DFT results

## a-InGaZnO₄ at a low density of 5.53 g/cm³, O atom (of a hydroxyl; neighbours Zn at 1.96 Å (which has 5 O), Ga at 2.10 Å (5 O), Zn at 2.40 Å (5 O); H at 0.973 Å; 0.97 Å from the defect) at interstitial H (charge +1; as a hydroxyl; nearest metals Zn at 2.4 Å, Ga at 2.7 Å, Zn at 2.8 Å, Ga at 2.8 Å and Zn at 2.9 Å)
LAK on r2SCAN geometries results
remark: such values missed their lab check; a learned potential made the glass
C_Q (e²qQ/h) of ¹⁷O: -6.90 MHz
asymmetry parameter of the nuclear quadrupole interaction: 0.70

## amorphous In-Ga-Zn oxide (In:Ga:Zn = 2:3:1), O atom (bonded to 3 In and 1 Zn; 2.91 Å from the defect) at interstitial H (charge -1; as H on metal; nearest metals In at 1.9 Å, In at 2.0 Å, Ga at 2.7 Å, In at 3.1 Å and Zn at 3.2 Å)
HSE06 on r2SCAN geometries results
remark: such values missed their lab check; a learned potential made the glass; usually not the lowest form at this charge; includes a lasting rearrangement of the glass
C_Q (e²qQ/h) of ¹⁷O: 3.68 MHz

## amorphous gallium zinc oxide with an atomic Ga:Zn ratio of 5:1, O atom (bonded to 2 Ga and 1 Zn; 3.85 Å from the defect) at an O vacancy with one H 2.1 Å away (charge -1; as H on metal; the missing O was bonded to 3 Ga; the metals nearest to the vacant site are Ga at 1.5 Å, Ga at 1.6 Å, Ga at 2.1 Å, Ga at 3.2 Å and Zn at 3.3 Å)
r2SCAN results
remark: such values missed their lab check; a learned potential made the glass; metals trap two of the electrons
C_Q (e²qQ/h) of ¹⁷O: -5.42 MHz
asymmetry parameter of the nuclear quadrupole interaction: 0.89

## amorphous In-Ga oxide (In:Ga = 1:2), O atom (bonded to 3 Ga; 3.10 Å from the defect) at an O vacancy (charge +2; the missing O was bonded to 1 In and 2 Ga; nearest metals Ga at 2.1 Å, Ga at 2.4 Å, Ga at 2.8 Å, In at 3.2 Å and Ga at 3.4 Å)
LAK on r2SCAN geometries results
remark: such values missed their lab check; a learned potential made the glass; includes a lasting rearrangement of the glass
C_Q (e²qQ/h) of ¹⁷O: 5.90 MHz